{"formula": "thermal atomic layer deposition of Cu on Cu(111) using [Cu(Me-amd)]2 followed by CH3CH(CH3)OH", "case": "doses: 10 Pa for 2 s then 100 Pa for 10 s, with 5 s purges, Me-amd: N,N'-dimethylacetamidinate", "xc": "a mean-field microkinetic model on rev-vdW-DF2 (worse than guessing on published processes)", "remark": "this model missed its lab check; the precursor already loosens a ligand as it lands; the model has no sink for the precursor's carbon, so any that stays limits growth; unlimited, CVD-like growth from an endless supply of gas, with solid C favoured", "net Cu loading per cycle at T = 400 °C [atoms/nm²]": 240000}